Q: What does transition-state theory on rev-vdW-DF2//r²SCAN+rVV10 give for the reaction O-[C3H9Si]* + SiH2I2 → O-SiH2I* + [C3H9Si]I at a full inhibitor layer of (dimethylamino)trimethylsilane (bound by SiMe3(NMe2) + H* → SiC3H9* + C2H7N; 2.8 per nm²) on OH-terminated amorphous SiO2 (4.1 OH nm⁻²) (1.45 nm² cell, gas at 10 Pa) (remark: not checked against measurements; one patch of a glass that a learned potential made; the slab has a lower form; with estimated vibrations)?
A: The log10 of the rate constant from the adsorbed state in s⁻¹ at 400 °C is -4.5.

Task: estimate the r²SCAN+rVV10 result for H2O adsorbed on a full inhibitor layer of iodoethane (bound by EtI → C2H5* + I*; 1.7 per nm²) on OH-terminated amorphous HfO2 (6.7 OH nm⁻²) (1.19 nm² cell) (remark: this method missed its lab check on layers' densities and losses; one patch of a glass that a learned potential made).
Answer: adsorption energy of the intact molecule, negative when bound -0.87 eV

Q: What does r²SCAN+rVV10 give for the reaction C11H26NSi* → C8H17* + C3H9NSi* at a full inhibitor layer of (dimethylamino)dimethyl(octyl)silane (bound by SiMe2(nOct)(NMe2) → SiC11H26N* + CH3*; 1.3 per nm²) on clean W(110) (1.48 nm² cell) (remark: an unconfirmed saddle; the saddle may be that of another motion)?
A: The QTAIM charge of the reacting Si atom at the transition state is 1.14 e, the QTAIM charge of the reacting C atom at the transition state is -0.31 e and the QTAIM charge of the reacting N atom at the transition state is -1.41 e.

Q: What does transition-state theory on r²SCAN+rVV10 give for bis(ethylcyclopentadienyl)ruthenium adsorbed on a full inhibitor layer of ethanethiol (bound by EtSH → C2H5S* + ½ H2; 5.0 per nm²) on TiN (100), bare (1.78 nm² cell, gas at 10 Pa) (remark: not checked against measurements; with estimated vibrations)?
A: The lg θ_eq for molecular adsorption at 250 °C, with no reactions considered is -9.0.

Q: What does rev-vdW-DF2//r²SCAN+rVV10 give for methoxo(methyl)bis(methylcyclopentadienyl)hafnium adsorbed on Ru(0001), with a quarter layer of O in hcp hollows (2×2) (1.01 nm² cell) (remark: not checked against measurements; crowded by its periodic images)?
A: The adsorption energy of the intact molecule, negative when bound is -1.31 eV.